Simulation summary

According to r2SCAN+rVV10, a neutral vacant antimony site (Va_Sb) in Ge2Sb2Se5 in P-3m1 (in the antimony-rich limit) has a defect formation energy without geometry optimisation of 1.30 eV.
At the r²SCAN level, a neutral vacant lanthanum site (Va_La) in LaInOSe2 in Aem2 (in the lanthanum-rich limit) shows a defect formation energy without geometry optimisation of 13.67 eV.
At the r²SCAN level, a neutral vacant titanium site (Va_Ti) in L12 TiCo3 (in the titanium-rich limit) shows a defect formation energy without geometry optimisation of 3.11 eV.
According to r²SCAN, a neutral vacant aluminum site (Va_Al) in LuMn4Al8 in I4/mmm (8i site at (0.34, 0, 0), Al-rich conditions) has a defect formation energy without geometry optimisation of 2.29 eV.